DFT-PBEsol run on nickel (Ni), vacancy-assisted diffusion of substitutional gallium on nickel sites, path: the lowest for long-range travel (remark: the same calculation in RPBE missed its lab check) finished: volume of migration, defined as +∂E_m/∂p = 1.6 Å^3, dE_m/dε for in-plane biaxial strain, (111) plane (ε > 0 in tension) = -33 meV/%, lower limit over orientations of the slope of hopping barrier versus tensile strain, uniaxial loading along [100] = -87 meV/%, maximum strain derivative of the migration barrier over orientations, uniaxial stress along [100] (tensile strain positive) = 41 meV/%
DFT-r2SCAN run on gallium arsenide (GaAs), diffusion of interstitial bromine, path: the lowest for long-range travel, charge +1 (remark: this method missed its lab check) finished: volume of migration, defined as +∂E_m/∂p = 4.8 Å^3, strain derivative of the migration barrier for biaxial strain in the (001) plane (tensile positive), minimum over orientations = -73 meV/%, biaxial strain sensitivity of the activation energy for migration, (001) plane, tension positive, signed maximum over orientations = 71 meV/%, lower limit over orientations of the slope of hopping barrier versus tensile strain, uniaxial loading along [110] = -37 meV/%, maximum strain derivative of the migration barrier over orientations, uniaxial stress along [110] (tensile strain positive) = 37 meV/%
DFT-HSE06 run on cubic scandia, vacancy-assisted diffusion of substitutional calcium on scandium sites, path: the lowest for long-range travel, charge -4 (remark: the pair may not be bound; a rival form or path lies close; not checked against measurements) finished: volume of migration, defined as +∂E_m/∂p = 1.0 Å^3, strain derivative of the migration barrier for biaxial strain in the (001) plane (tensile positive), minimum over orientations = -87 meV/%, biaxial strain sensitivity of the activation energy for migration, (001) plane, tension positive, signed maximum over orientations = 51 meV/%, lower limit over orientations of the slope of hopping barrier versus tensile strain, uniaxial loading along [110] = -63 meV/%, maximum strain derivative of the migration barrier over orientations, uniaxial stress along [110] (tensile strain positive) = 101 meV/%
DD-r2SCAN run on zircon-type ZrSiO₄, vacancy-assisted diffusion of substitutional fluorine on oxygen sites, path: the lowest for long-range travel, charge +1 (remark: a rival form or path lies close; not checked against measurements) finished: volume of migration, defined as +∂E_m/∂p = 1.0 Å^3, dE_m/dε for in-plane biaxial strain, (001) plane (ε > 0 in tension) = -23 meV/%, lower limit over orientations of the slope of hopping barrier versus tensile strain, uniaxial loading along [100] = -81 meV/%, maximum strain derivative of the migration barrier over orientations, uniaxial stress along [100] (tensile strain positive) = 59 meV/%
DFT-HSE06 run on alpha-quartz GeO2 (P3121), Al migration by the interstitial mechanism, path: the lowest for long-range travel along one line, charge +3 (remark: a rival form or path lies close; not checked against measurements) finished: volume of migration, defined as +∂E_m/∂p = -2.7 Å^3, dE_m/dε for in-plane biaxial strain, (001) plane (ε > 0 in tension) = -5 meV/%, lower limit over orientations of the slope of hopping barrier versus tensile strain, uniaxial loading along [100] = -20 meV/%, maximum strain derivative of the migration barrier over orientations, uniaxial stress along [100] (tensile strain positive) = 12 meV/%
DFT-r2SCAN run on rhombohedral LAO, diffusion of interstitial bromine, path: the lowest for long-range travel, charge +1 (remark: rough, as the host's stress is far from linear; a rival form or path lies close; an unconfirmed saddle; depends on the cell's size; not checked against measurements) finished: volume of migration, defined as +∂E_m/∂p = -0.2 Å^3, dE_m/dε for in-plane biaxial strain, (001) plane (ε > 0 in tension) = 164 meV/%, lower limit over orientations of the slope of hopping barrier versus tensile strain, uniaxial loading along [100] = -27 meV/%, maximum strain derivative of the migration barrier over orientations, uniaxial stress along [100] (tensile strain positive) = 85 meV/%
DFT-r2SCAN run on indium phosphide (InP), vacancy-assisted diffusion of substitutional zirconium on indium sites, path: the lowest for long-range travel, charge -2 (remark: this method missed its lab check) finished: volume of migration, defined as +∂E_m/∂p = 1.1 Å^3, strain derivative of the migration barrier for biaxial strain in the (001) plane (tensile positive), minimum over orientations = -56 meV/%, biaxial strain sensitivity of the activation energy for migration, (001) plane, tension positive, signed maximum over orientations = 66 meV/%, lower limit over orientations of the slope of hopping barrier versus tensile strain, uniaxial loading along [110] = -34 meV/%, maximum strain derivative of the migration barrier over orientations, uniaxial stress along [110] (tensile strain positive) = 54 meV/%
DFT-r2SCAN run on rock-salt zirconium nitride, vacancy-assisted diffusion of substitutional niobium on zirconium sites, path: the lowest for long-range travel (remark: a rival form or path lies close; not checked against measurements) finished: volume of migration, defined as +∂E_m/∂p = 7.9 Å^3, strain derivative of the migration barrier for biaxial strain in the (001) plane (tensile positive), minimum over orientations = -350 meV/%, biaxial strain sensitivity of the activation energy for migration, (001) plane, tension positive, signed maximum over orientations = -132 meV/%, lower limit over orientations of the slope of hopping barrier versus tensile strain, uniaxial loading along [100] = -144 meV/%, maximum strain derivative of the migration barrier over orientations, uniaxial stress along [100] (tensile strain positive) = 35 meV/%
DFT-r2SCAN run on aluminum arsenide (AlAs), diffusion of interstitial indium, path: the lowest for long-range travel, charge +1 (remark: a rival form or path lies close; not checked against measurements) finished: volume of migration, defined as +∂E_m/∂p = -1.0 Å^3, strain derivative of the migration barrier for biaxial strain in the (001) plane (tensile positive), minimum over orientations = -6 meV/%, biaxial strain sensitivity of the activation energy for migration, (001) plane, tension positive, signed maximum over orientations = 27 meV/%, lower limit over orientations of the slope of hopping barrier versus tensile strain, uniaxial loading along [110] = -30 meV/%, maximum strain derivative of the migration barrier over orientations, uniaxial stress along [110] (tensile strain positive) = 44 meV/%
DFT-PBEsol run on θ-tantalum nitride (P6̄m2), vacancy-assisted diffusion of substitutional cobalt on tantalum sites, path: the lowest for long-range travel within one plane (remark: a rival form or path lies close; a doubtful electronic state; not checked against measurements) finished: volume of migration, defined as +∂E_m/∂p = 3.3 Å^3, dE_m/dε for in-plane biaxial strain, (001) plane (ε > 0 in tension) = -155 meV/%, lower limit over orientations of the slope of hopping barrier versus tensile strain, uniaxial loading along [100] = -110 meV/%, maximum strain derivative of the migration barrier over orientations, uniaxial stress along [100] (tensile strain positive) = 56 meV/%
DFT-PBEsol run on wurtzite beryllium oxide (P6₃mc), vacancy-assisted diffusion of substitutional magnesium on beryllium sites, path: the lowest for long-range travel within one plane, charge -2 (remark: a rival form or path lies close; not checked against measurements) finished: volume of migration, defined as +∂E_m/∂p = -0.3 Å^3, dE_m/dε for in-plane biaxial strain, (001) plane (ε > 0 in tension) = 33 meV/%, lower limit over orientations of the slope of hopping barrier versus tensile strain, uniaxial loading along [100] = -18 meV/%, maximum strain derivative of the migration barrier over orientations, uniaxial stress along [100] (tensile strain positive) = 73 meV/%
DFT-HSE06 run on cubic diamond (carbon), vacancy-assisted diffusion of substitutional indium on carbon sites, path: the lowest for long-range travel, charge -2 (remark: depends on the cell's size; the same calculation in r2SCAN missed its lab check) finished: volume of migration, defined as +∂E_m/∂p = 5.9 Å^3, strain derivative of the migration barrier for biaxial strain in the (001) plane (tensile positive), minimum over orientations = -523 meV/%, biaxial strain sensitivity of the activation energy for migration, (001) plane, tension positive, signed maximum over orientations = 126 meV/%, lower limit over orientations of the slope of hopping barrier versus tensile strain, uniaxial loading along [110] = -259 meV/%, maximum strain derivative of the migration barrier over orientations, uniaxial stress along [110] (tensile strain positive) = 308 meV/%
DFT-r2SCAN run on anatase TiO2 (I41/amd), Ru migration by the interstitial mechanism, path: the lowest for long-range travel, charge +4 (remark: a rival form or path lies close; not checked against measurements) finished: volume of migration, defined as +∂E_m/∂p = -0.9 Å^3
DFT-HSE06 run on hexagonal La2O3 (P-3m1), Zr migration by the interstitial mechanism, path: the lowest for long-range travel within one plane, charge +2 (remark: a rival form or path lies close; not checked against measurements) finished: volume of migration, defined as +∂E_m/∂p = 22.3 Å^3